DFT results

DD-PBE0 on HSE06 geometries predicts that the complex formed by a N dopant on an O site and a N dopant on an O site (NO–NO) in rutile SnO2 (charge 0, spin 1, about C2h symmetry, nucleus: Sn with 5 O at 2.03 to 2.08 Å and 1 N at 2.10 Å, 2.1 Å from the atom with the most spin, mean of 2 alike) (remark: the isotropic part lacks core polarization) has an isotropic component of the tin-119 hyperfine tensor of 153 MHz and an axial component b of the tin-119 hyperfine tensor (A∥ = A_iso + 2b) of 4.41 MHz.